[r2SCAN meta-GGA] B-type AlP3O9 (P2_1/c, monoclinic), at a temperature of 300 K: median mean free path Λ of thermal energy carriers = 16 nm, κ-weighted median phonon speed = 3.2 km s⁻¹, median heat-carrier lifetime = 5.8 ps
[r2SCAN+U and HSE06] NbV2O6 (P1, triclinic) (remark: signs depend on the cell's orientation): piezoelectric coefficient d21 = 3.2 pC/N, piezoelectric coefficient d22 = -2.8 pC/N, piezoelectric coefficient d23 = -3.3 pC/N, piezoelectric coefficient d24 = -2.6 pC/N, piezoelectric coefficient d25 = 1.8 pC/N, piezoelectric coefficient d26 = -8.0 pC/N
[r2SCAN+rVV10] Ba3Mg2As4 (C2/m, monoclinic) (remark: without LO-TO splitting): ω_max(Γ) = 276 cm^-1
[r2SCAN meta-GGA] Na5Co2S4Br (I4mm), at 300 K: lattice thermal conductivity along the a axis within a single 100 nm grain = 0.95 W m⁻¹ K⁻¹, single-grain lattice thermal conductivity κ_l (b axis, 100 nm grain) = 0.95 W m⁻¹ K⁻¹, c-axis κ_ph within one 100 nm crystallite = 1.7 W m⁻¹ K⁻¹
[r2SCAN+rVV10 and r2SCAN] ZB InP: average LO phonon energy = 42 meV
[r2SCAN and r2SCAN+rVV10] Ag2SiSe3 (Cmc2_1, orthorhombic) (remark: signs depend on the cell's orientation): Pockels tensor component r51 = 4.22 pm/V, Pockels tensor component r13 = 3.55 pm/V, Pockels tensor component r33 = -3.22 pm/V, Pockels tensor component r23 = 2.81 pm/V, Pockels tensor component r42 = 2.07 pm/V
[r2SCAN+rVV10] MgGaAlTe4 (I-4, tetragonal), at a temperature of 300 K: third-order anharmonic force in classically sampled thermal configurations as a percent of the harmonic force = 19, four-phonon scattering as a percentage of all scattering of heat-carrying phonons = 8, wave-like tunneling share of κ_L in percent = 1
[r2SCAN meta-GGA] Co2Al9 (P2_1/c, monoclinic): rms displacement u_rms of Co along [100] at T = 298 K = 0.060 angstrom, square root of the b-axis mean-square displacement of Co at 298 K = 0.060 angstrom, √⟨u_c²⟩ of Co at 298 K = 0.061 angstrom, rms displacement u_rms of Al along [100] at T = 298 K = 0.085 angstrom, square root of the b-axis mean-square displacement of Al at 298 K = 0.084 angstrom, √⟨u_c²⟩ of Al at 298 K = 0.083 angstrom
[r2SCAN meta-GGA] YPd2Al (P6_3/mmc, hexagonal): superconducting gap parameter Δ = 0.028 meV, London penetration depth λ_L = 45 nm, ξ = 3100 nm, γ (with electron-phonon mass enhancement) = 7.8 mJ/(K² mol of formula units), N_↑(E_F) + N_↓(E_F) = 0.60 per eV per atom, ħω_p = 5.2 eV
[r2SCAN meta-GGA] Nd2AlO3N (I4mm, tetragonal): closest Al–O contact distance = 1.86 angstrom, closest Al–N contact distance = 2.02 angstrom, closest Nd–N contact distance = 2.37 angstrom, closest Nd–O contact distance = 2.39 angstrom
[r2SCAN+rVV10] Na2HfCl6 (R-3, rhombohedral), at a temperature of 300 K: frequency at 50% cumulative lattice thermal conductivity = 34 cm^-1, frequency at 90% cumulative lattice thermal conductivity = 142 cm^-1
[HSE06 + spin-orbit coupling] rock-salt ScAs (Fm-3m, cubic), electrons in the conduction band: thermopower S with 1e+18 carriers/cm³ at 600 K = -10 μV/K, thermopower S with 1e+19 carriers/cm³ at 600 K = -10 μV/K, thermopower S with 1e+20 carriers/cm³ at 600 K = -11 μV/K, thermopower S with 1e+21 carriers/cm³ at 600 K = -16 μV/K
[HSE06 + spin-orbit coupling] BiOS (I4/mmm): undoped electrical conductivity over relaxation time at 600 K = 0.0021 ×10¹⁸ per Ω m s, undoped electrical conductivity over relaxation time at 900 K = 0.066 ×10¹⁸ per Ω m s
[r2SCAN + spin-orbit coupling] Al5C3N (P6_3mc, hexagonal), electrons in the conduction band (remark: The undoped crystal's own electrons and holes change the coefficient by 10 μV/K or more up to 10¹⁸ per cm³ at 900 K, and the second set's often at heavier doping and lower temperature too. Those values hang on the gap, and on giving electrons and holes the same relaxation time. r2SCAN usually makes a gap too narrow. HSE06 gives these bands a gap of 1.62 eV): thermopower S with 1e+18 carriers/cm³ at 600 K = -578 μV/K, thermopower S with 1e+19 carriers/cm³ at 600 K = -381 μV/K, thermopower S with 1e+20 carriers/cm³ at 600 K = -195 μV/K, thermopower S with 1e+21 carriers/cm³ at 600 K = -52 μV/K
[r2SCAN meta-GGA] LaIn3S6 (P2_1/m, monoclinic): one-dimensional rms displacement of La atoms at 298 K = 0.090 angstrom, one-dimensional rms displacement of In atoms at 298 K = 0.110 angstrom, one-dimensional rms displacement of S atoms at 298 K = 0.099 angstrom
[r2SCAN meta-GGA] Al(IO3)3 (P6_3, hexagonal): highest longitudinal piezoelectric constant e = 1.46 C/m², piezoelectric coefficient d_33 maximized over crystal orientation = 35.9 pC/N, maximum shear piezoelectric response d_shear = 35.0 pC/N, abs(d_h) = 32.1 pC/N, largest longitudinal piezoelectric voltage constant = 359 mV m/N, max. thickness-mode k² = 41.8 %
[r2SCAN meta-GGA] CeAgGe (P6_3mc, hexagonal), at a temperature of 300 K: frequency at 50% cumulative lattice thermal conductivity = 41 cm^-1, frequency at 90% cumulative lattice thermal conductivity = 101 cm^-1
[HSE06 + spin-orbit coupling] Sn3TeSeS (P2_1/m, monoclinic), free holes: highest power factor normalised by the relaxation time at room temperature = 8.0 ×10¹⁰ W/(m K² s), highest power factor normalised by the relaxation time at 600 K = 18 ×10¹⁰ W/(m K² s), highest power factor normalised by the relaxation time at 900 K = 28 ×10¹⁰ W/(m K² s)
[r2SCAN + spin-orbit coupling] BaSiF6 (R-3m, rhombohedral), free holes: thermopower S with 1e+18 carriers/cm³ at 900 K = 794 μV/K, thermopower S with 1e+19 carriers/cm³ at 900 K = 596 μV/K, thermopower S with 1e+20 carriers/cm³ at 900 K = 398 μV/K, thermopower S with 1e+21 carriers/cm³ at 900 K = 204 μV/K
[r2SCAN meta-GGA] Na3CaMg3AlF14 (R-3m, rhombohedral): dimensionless Fröhlich coupling strength for electrons = 4.88, stabilisation energy of the electron polaron = 263 meV, polaronic electron mass = 2.1 m0, valence-band Fröhlich constant = 25.9, average LO phonon energy = 50 meV
[HSE06 + spin-orbit coupling] LaRhC2 (P4_1, tetragonal), electrons in the conduction band: highest power factor normalised by the relaxation time at room temperature = 8.7 ×10¹⁰ W/(m K² s), highest power factor normalised by the relaxation time at 600 K = 27 ×10¹⁰ W/(m K² s), highest power factor normalised by the relaxation time at 900 K = 47 ×10¹⁰ W/(m K² s)
[r2SCAN and HSE06] Ag2CuZnF6 (P2_1/c, monoclinic): optical dielectric constant = 2.71, ionic permittivity = 6.26, RI = 1.65, Δn = 0.033, electronic zero-frequency reflectivity R(0) = 0.060, electronic polarizability = 10.8 Å³ per formula unit
[r2SCAN+U] LiMnF4 (P2_1/c, monoclinic): rms displacement u_rms of Li along [100] at T = 298 K = 0.128 angstrom, square root of the b-axis mean-square displacement of Li at 298 K = 0.144 angstrom, √⟨u_c²⟩ of Li at 298 K = 0.143 angstrom, rms displacement u_rms of Mn along [100] at T = 298 K = 0.085 angstrom, square root of the b-axis mean-square displacement of Mn at 298 K = 0.080 angstrom, √⟨u_c²⟩ of Mn at 298 K = 0.078 angstrom
[r2SCAN+rVV10] Ba2InSbO (P2_1/m, monoclinic), at a temperature of 300 K: third-order anharmonic force in classically sampled thermal configurations as a percent of the harmonic force = 22, four-phonon scattering as a percentage of all scattering of heat-carrying phonons = 7, wave-like tunneling share of κ_L in percent = 3